First-principles data

- Au2VNb3 (space group C2/m): DFT (PBEsol) D(E) averaged from about 0.4 eV below to about 0.4 eV above E_F 0.711 states/eV per atom, highest zone-center phonon frequency of the computed cell 259.8 1/cm, energy relative to the Amm2 ordering -0.073 meV per atom
- Al5CoRu5Mo (space group I-4m2): r2SCAN meta-GGA D(E) averaged from about 0.4 eV below to about 0.4 eV above E_F 0.423 states/eV per atom
- Nb15Co (space group Cmmm), +0.8% uniaxial strain along [010]: DFT (PBEsol) D(E) averaged from about 0.4 eV below to about 0.4 eV above E_F 1.158 states/eV per atom, strain energy 0.359 meV per atom, uniaxial tensile stress (negative in compression) 0.842 GPa
- indium antimonide (space group Cmcm), (010) plane strained biaxially by -0.5%: DFT-LDA D(E) averaged from about 0.4 eV below to about 0.4 eV above E_F 0.408 states/eV per atom
- Al2Zn2Ti2Hf (space group C2/m): r2SCAN meta-GGA (remark: doubtful: the average over energy may be far from the value at the Fermi level itself, and can even change the other way) D(E) averaged from about 0.4 eV below to about 0.4 eV above E_F 0.694 states/eV per atom
- Al8Ga4PtNiLa2 (space group I4/mmm): r2SCAN+rVV10 D(E) averaged from about 0.4 eV below to about 0.4 eV above E_F 0.202 states/eV per atom
- GaNi8Gd2Ge (space group Immm): HSE06 hybrid DFT D(E) averaged from about 0.4 eV below to about 0.4 eV above E_F 0.394 states/eV per atom, degree of spin polarisation around E_F 6.54 %, highest spin moment of any atom 7.144 Bohr magnetons
- monoclinic violet tungsten oxide: DFT (PBEsol) D(E) averaged from about 0.4 eV below to about 0.4 eV above E_F 0.188 states/eV per atom
- iron mononitride (space group I4/mmm): r2SCAN+SOC D(E) averaged from about 0.4 eV below to about 0.4 eV above E_F 0.825 states/eV per atom, highest spin moment of any atom 2.865 Bohr magnetons, maximum absolute m_orb over all atomic sites 0.039 Bohr magnetons
- WMoTa2Si2C6 (space group Cm), (001) plane strained biaxially by +1.2%: DFT (PBEsol) D(E) averaged from about 0.4 eV below to about 0.4 eV above E_F 0.408 states/eV per atom, strain energy 3.651 meV per atom, avg. in-plane stress (+ = tension) 3.976 GPa
- NiCr4InSe8 (space group F-43m), +1.5% strain applied along the [001] axis: BEEF-vdW (remark: doubtful) D(E) averaged from about 0.4 eV below to about 0.4 eV above E_F 0.393 states/eV per atom, degree of spin polarisation around E_F 79.29 %, highest spin moment of any atom 3.030 Bohr magnetons
- Pt2SnNbS8 (space group P2/m): DFT-LDA (remark: doubtful: it relaxed to a cell whose proportions differ from the given one's by over 8%) D(E) averaged from about 0.4 eV below to about 0.4 eV above E_F 0.245 states/eV per atom
- TiSn3SSe7 (space group Pm): DFT-LDA D(E) averaged from about 0.4 eV below to about 0.4 eV above E_F 0.337 states/eV per atom
- Zr4Ta2SiC4 (space group C2/m), at 2 GPa: optB88-vdW D(E) averaged from about 0.4 eV below to about 0.4 eV above E_F 0.334 states/eV per atom
- Nb3ZrSe8 (space group R-3m), (0001) plane strained biaxially by +2.4%, remaining dimensions unchanged: vdW-DF-C09 D(E) averaged from about 0.4 eV below to about 0.4 eV above E_F 0.599 states/eV per atom
- CuNbMo14 (space group Cmmm), at 2 GPa: DFT (PBEsol) D(E) averaged from about 0.4 eV below to about 0.4 eV above E_F 0.679 states/eV per atom
- Ge5Se7 (space group C2/m): DFT (PBEsol) D(E) averaged from about 0.4 eV below to about 0.4 eV above E_F 0.351 states/eV per atom
- CoMnTi6 (space group Cmmm): BEEF-vdW D(E) averaged from about 0.4 eV below to about 0.4 eV above E_F 1.285 states/eV per atom
- Ta2Nb2S5Se3 (space group P3m1), 3 GPa: DFT-LDA D(E) averaged from about 0.4 eV below to about 0.4 eV above E_F 0.501 states/eV per atom
- MnW5 (space group Cmmm), spins alternating (010) planes: r2SCAN meta-GGA D(E) averaged from about 0.4 eV below to about 0.4 eV above E_F 0.635 states/eV per atom, highest spin moment of any atom 2.651 Bohr magnetons
- Cu2Ga2SeTe3 (space group Amm2): vdW-DF3-opt1 D(E) averaged from about 0.4 eV below to about 0.4 eV above E_F 0.219 states/eV per atom
- Ti4TaS6Se4 (space group P3m1): vdW-DF-cx D(E) averaged from about 0.4 eV below to about 0.4 eV above E_F 0.361 states/eV per atom
- Au2Ni (space group I4/mmm): DFT-LDA D(E) averaged from about 0.4 eV below to about 0.4 eV above E_F 1.224 states/eV per atom
- Ni3Co6NbTi2 (space group R3m), (11-20) plane strained biaxially by +0.5%: r2SCAN meta-GGA D(E) averaged from about 0.4 eV below to about 0.4 eV above E_F 0.948 states/eV per atom, strain energy 0.799 meV per atom, avg. in-plane stress (+ = tension) 2.172 GPa